Computed values

With r2SCAN+rVV10, we obtain for Sr₈P₅I [I4̄] an energy of formation of -1.39 eV per atom.